Simulation summary

crystal & space group & case & method & remark & E_f [eV] \\
\hline
SnCdPAs & R3m, #160 & neutral Sn vacancy, 28-atom supercell, referenced to the pure elements & LDA & doubtful: it includes the strain energy of another functional's geometry & 1.79 \\
B6P (boron subphosphide) & R-3m, #166 & neutral B vacancy (next to 6 B), P-rich limit, 28-atom supercell & MACE-MPA-0 (machine-learned potential) & - & 2.21 \\
Co2NiSi6 & P-3m1, #164 & neutral Co vacancy, 36-atom supercell, referenced to the pure elements & PBEsol & - & 2.76 \\
MoWS3Se & P3m1, #156 & neutral Se-on-Mo antisite, 24-atom supercell, referenced to the pure elements & PBE+D3(BJ) & - & 5.87 \\
AlGaIn2N4 & I-4, #82 & neutral Al vacancy, 32-atom supercell, referenced to the pure elements & PBEsol & - & 9.55 \\
ZnHgSeTe & Pmm2 & neutral Te vacancy, under +0.5% of biaxial strain in the (100) plane ({100} on the underlying tetragonal axes), 32-atom cell, from the pure elements & vdW-DF-cx & doubtful: it includes the strain energy of another functional's geometry & 1.97 \\
Al12MoWTi2 & I4/mmm, #139 & neutral Ti vacancy, 32-atom supercell, referenced to the pure elements & PBEsol & - & 2.86 \\
In4PAs2Sb & Cmmm, #65 & neutral P-on-In antisite (next to 2 As, 2 P and 2 Sb), 32-atom supercell, referenced to the pure elements & PET-OMat-S (machine-learned potential) & - & 0.33 \\
CuAu-ordered GaAlN2 & P-4m2 & neutral N vacancy, 32-atom cell, from the pure elements & PET-OMat-S+D3(BJ) (machine-learned potential) & - & 3.72 \\
RuPdZnPb & P4mm & neutral Zn-on-Pb antisite, 32-atom cell, from the pure elements & PET-OMat-S (machine-learned potential) & - & -0.88 \\
PbSn2SSe2 & P-3m1 & neutral Sn vacancy, 24-atom cell, from the pure elements & PET-OMat-S (machine-learned potential) & - & 0.91 \\
NbRe3S4Te4 & R3m & neutral S-on-Re antisite, 24-atom cell, from the pure elements & PET-OMat-S (machine-learned potential) & - & 3.09 \\
GaIn2Sc2N5 & R3m, #160 & neutral O interstitial, 30-atom supercell, referenced to the pure elements & PBEsol & doubtful: it includes the strain energy of another functional's geometry & 0.66 \\
trigonal Se & P3221 & neutral H interstitial, 27-atom cell, from the pure elements & PBEsol & doubtful & 0.65 \\
AlGaSc2O6 & R3, #146 & neutral Al-on-Sc antisite (site 1 of 2), 40-atom supercell, referenced to the pure elements & PET-OMat-S (machine-learned potential) & - & 1.62 \\
In6N2As3Sb & P3m1, #156 & neutral As vacancy (site 3 of 3), 36-atom supercell, referenced to the pure elements & LDA & doubtful & 1.47 \\
Ga3ScO6 & P-3m1, #164 & neutral O vacancy (next to 1 Ga and 3 Sc), 30-atom supercell, referenced to the pure elements & SevenNet-0 (machine-learned potential) & - & 5.22 \\
SnTi2Pb3O9 & Pm, #6 & neutral Pb vacancy (site 2 of 3), 30-atom supercell, referenced to the pure elements & PBEsol & - & 4.04 \\
GaAl3N4 & P3m1 & neutral Ga vacancy, under +3% of biaxial strain in the (0001) plane, 32-atom cell, from the pure elements & LDA & doubtful: it includes the strain energy of another functional's geometry & 7.65 \\
Al8Cu2RhTi & P422, #89 & neutral O interstitial, 24-atom supercell, referenced to the pure elements & PBE & doubtful: it includes the strain energy of another functional's geometry & -3.67 \\
FeLaSi & P4/nmm, #129 & neutral La vacancy, 24-atom supercell, referenced to the pure elements & MACE-MPA-0 (machine-learned potential) & - & 2.66 \\
Cu2Sb & P4/nmm & neutral Cu vacancy (12-fold site), 24-atom cell, Sb-rich & WC & doubtful: it includes the strain energy of another functional's geometry & 0.74 \\
WNbS4 & P-6m2, #187 & neutral Li interstitial, 24-atom supercell, referenced to the pure elements & vdW-DF-C09 & doubtful: it includes the strain energy of another functional's geometry & -1.89 \\
Si2GeSn & P3m1, #156 & neutral Sn-on-Si antisite (next to 3 Ge and 1 Si), 32-atom supercell, referenced to the pure elements & PBEsol & - & 0.16 \\